Within LAK on r2SCAN geometries, an O atom (bonded to 3 Ga; 2.73 Å from the defect) at an O vacancy holding two H (charge +2; as one H on metal and a hydroxyl; the missing O was bonded to 3 Ga; nearest metals Ga at 1.8 Å, Ga at 1.9 Å, Ga at 2.4 Å, Ga at 3.1 Å and Ga at 3.5 Å) in Ga2O3 in the amorphous state (remark: such values missed their lab check; a learned potential made the glass) is found to have a ¹⁷O quadrupole coupling constant (C_Q) of 5.66 MHz. Within PBE0-D3(BJ)//ωB97X-D3(BJ), the gas-phase dissociative electron attachment e⁻ + NiCpF → NiF + Cp⁻ (remark: not checked against measurements) is found to have a thermochemical onset at 0 K of 1.98 eV. Mo(CO)6 adsorbed on a full inhibitor layer of ethanethiol (bound by EtSH → C2H5S* + ½ H2; 5.9 per nm²) on clean Mo(110) (1.54 nm² cell) was studied in r2SCAN+rVV10 (remark: not checked against measurements), where its non-dissociative adsorption energy (negative if bound) equals -0.46 eV. A Si atom (bonded to 1 O at 1.63 Å and 3 Si at 2.31 to 2.35 Å; bonded to the added O; 1.1 Å into the Si from the interface) at a Si dangling bond (backed by three Si, a model of the Pb1 centre) with added OH (charge 0; 0.1 Å into the amorphous Si4O5N2 from the interface) in a stack of Si4O5N2 on Si(001) was studied in HSE (remark: one small model of the interface), where its q_IAO(Si) in the ground state equals 0.49 e. The Bi_Zn defect in zincite (zinc monoxide) (charge +1, no free-carrier scattering, 1e20 defects/cm³, averaged over directions) was studied in PBEsol (partly with r2SCAN force constants) + T-matrix and Boltzmann transport (remark: the same calculation in r2SCAN missed its lab check on dopants that give free carriers), where its lattice thermal conductivity at 300 K with defect scattering from the mass difference only equals 28.7 W/(m K). the aqueous cleavage of the Ge-O bond of Ge(GeH3)3-OH (a cluster model of germanium) by H3PO4 (3 further explicit waters, etchant at 1 mol/L, associative path) was studied in ωB97M-V/C-PCM//B3LYP-D4 (remark: this method missed its lab check), where its Gibbs free energy of the reactant complex relative to the separated reactants at 25 °C equals 24.1 kJ/mol, its G(adduct intermediate) − G(separated reactants) at 25 °C equals 19.0 kJ/mol, its Gibbs free energy of TS2 (Ge–O bond cleavage) relative to the separated reactants at 25 °C equals 43.3 kJ/mol and its ΔG_PC relative to isolated reactants (T = 25 °C) equals -0.9 kJ/mol. the tetragonal P42/nmc phase of ZrO2 with 12.5% of its cations replaced by La, one adjacent cation plane after another along the c axis of the polar phase, and 3.12% of its O atoms removed for charge neutrality (stress-free, Zr28La4O62 cell) was studied in GGA-PBEsol (remark: not checked against measurements; the tetragonal cell is distorted, and is tetragonal only on average), where its smallest of the three pseudocubic lattice parameters equals 5.139 Å, its intermediate pseudocubic lattice constant equals 5.179 Å and its longest pseudocubic lattice parameter equals 5.191 Å. Si3Ge (space group P-4m2) in which As replaces 6.25% of the Ge atoms (7.5×10²⁰ cm⁻³) (ordered alloy, periodic array of neutral dopants, at the undoped r2SCAN lattice, no spin-orbit coupling) was studied in HSE06 on r2SCAN geometries (remark: not checked against measurements), where its free-electron-to-donor ratio n/N_D equals 1 and its theoretical bandgap of the undoped material equals 0.908 eV. a free-standing (100) slab of polar orthorhombic (Pca21) HfO2 with 2 cation layers (polar axis c, bare) was studied in r2SCAN+rVV10 (remark: not checked against measurements; the film left that phase as it relaxed, and what it became depends on the search; the k-mesh can miss a band edge), where its IP (average of both sides) equals 7.75 eV, its electron affinity χ (two-surface average) equals 3.10 eV and its theoretical energy band gap (counting any surface states) equals 4.65 eV. Within r2SCAN + T-matrix and Boltzmann transport, the Ge_B defect in cubic boron monoarsenide (F-43m) (charge +1, no free-carrier scattering, 1e20 defects/cm³) (remark: this method missed its lab check on dopants that give free carriers) is found to have a κ_lat(200 K) of 255 W/(m K), a κ_lat(400 K) of 163 W/(m K) and a κ_lat(600 K) of 125 W/(m K). a free-standing (110) slab of polar orthorhombic (Pca21) Hf0.5Zr0.5O2 with 8 cation layers (polar axis c, Hf and Zr in alternate planes, with 3 × (O replaced by 2 F) on each face per 37 Å² cell) was studied in one-shot HSE06 on r2SCAN+rVV10 orbitals and geometries (remark: not checked against measurements; it may have no barrier to the lower form; only metastable; the k-mesh can miss a band edge), where its IP (average of both sides) equals 10.59 eV, its electron affinity χ (two-surface average) equals 4.66 eV and its theoretical energy band gap (counting any surface states) equals 5.94 eV. The (Pt_Si–As_Si) defect complex in c-elemental silicon (charge 0, spin 1/2, about Cs symmetry, nucleus: Si with 1 Pt at 2.31 Å and 3 Si at 2.33 to 2.39 Å, 2.31 Å from the atom with the most spin) was studied in r2SCAN on HSE06 geometries, where its spin density integrated over the atom's Voronoi cell equals 0.015 electrons. Within ωB97M-V//r2SCAN+rVV10, the reaction Hacac → acac* + H* (by O-H scission; Hacac = acetylacetone (enol)) on a-Al2O3 with an OH site density of 7.2 sites/nm² (1.11 nm² cell) (remark: r2SCAN+rVV10 missed its lab check on barriers; a lower path may exist; one patch of a glass that a learned potential made; the slab has a lower form) is found to have an activation barrier from the adsorbed state of 1.13 eV and a transition-state level, with the zero of energy at the separated reactants of -0.37 eV. Within a mean-field microkinetic model on r2SCAN+rVV10//rev-vdW-DF2 (worse than guessing on published processes), thermal ALD of RuSi on Ru/Si-terminated CsCl-type RuSi(110) from RuCp2, then SiH4, then H2 (doses: 10 Pa for 2 s then 100 Pa for 10 s then 100 Pa for 10 s, with 5 s purges) (remark: this model missed its lab check; growth from the precursor alone may be false; the model has no sink for the precursor's carbon, so any that stays limits growth; self-limited growth, off the film's composition) is found to have a net Ru loading per cycle at T = 400 °C of 1.5 atoms/nm² and a net Si loading per cycle at T = 400 °C of 2.2 atoms/nm². Within harmonic transition-state theory on RPBE//rev-vdW-DF2, the reaction AlCl* → Al* + Cl* on Ru(0001) is found to have a log10 of the forward rate constant in s⁻¹ at 200 °C of 1.9, a log10 of the forward rate constant in s⁻¹ at 300 °C of 3.7, a log10 of the forward rate constant in s⁻¹ at 400 °C of 5.0, a lg(k_rev/s⁻¹) at 300 °C, site-normalised, unit coverages of 9.8 and a log10 of the reactive sticking coefficient at 300 °C of 0.0. Within HSE06 on r2SCAN+rVV10 geometries, P42/nmc-phase ZrO2 whose cation sites are 9.38% Zn and whose O sites are 4.69% vacant, the vacancies compensating the dopant (stress-free, one quasi-random Zr29Zn3O61 cell) (remark: not checked against measurements; the tetragonal cell is distorted, and is tetragonal only on average) is found to have a theoretical energy band gap (counting any defect levels) of 5.18 eV.